Calculated properties

Calculations on Ta substituting for V in a sheet of VTeSe (25% Ta) with r2SCAN yield a mean density of states in a window of roughly ±0.4 eV centred on E<sub>F</sub> of 0.227 states/eV per atom, a spin polarization P close to the Fermi level of -15.00 %, a net spin magnetization integrated over the cell of 3.976 Bohr magnetons and a highest spin moment of any atom of 1.190 Bohr magnetons.
With PBE+D3(BJ), we obtain for a 2D form of ordered PtS<sub>0.25</sub>Se<sub>1.75</sub> [Pm] (1-layer) (remark: doubtful) a VBM depth below vacuum of 5.65 eV.
Calculations on the Hf<sub>V</sub> defect in Sc<sub>2</sub>VN<sub>3</sub> [P-3m1] (1 of 4 replaced) with optB88-vdW yield a mean density of states in a window of roughly ±0.4 eV centred on E<sub>F</sub> of 0.335 states/eV per atom.
Calculations on Al substituting for Si in SnGe3Si2N8 [Imm2] (1 in 4) with PBEsol yield an a of 5.827 angstrom, a b lattice parameter of 5.842 angstrom, a c-axis length of 8.254 angstrom, an average distance from the dopant site to its 6 nearest neighbors of 2.003 angstrom and a volumetric strain based on volume per atom of 1.142 %.